First-principles data

| compound | symmetry | system | theory | result |
|---|---|---|---|---|
| CuO | P4₂/mmc | neutral missing O atom (VO), (001)-oriented, in-plane biaxial strain of +1.5%, supercell size 32 atoms | PBEsol | mean radial shift ⟨Δr⟩ of the defect's first neighbours (negative if inward) -0.137 Å; largest displacement of a host atom 0.143 Å |
| CuPS3 | P42/mnm | Te substituting for S (2-fold site), 1 in 24 | r2SCAN | energy of substitution 0.82 eV |
| InCuPd₂Sc₄ | R-3m | neutral In-on-Pd antisite defect (InPd), 32-atom supercell, elemental reference states | PBEsol | energy of formation 0.90 eV |
| AlCrLa₃S₇ | P6₃ | - | r2SCAN+rVV10 | calculated largest spacing between adjacent energy levels near the Fermi level 0.675 eV; calculated electronic gap between occupied and empty levels 0.055 eV |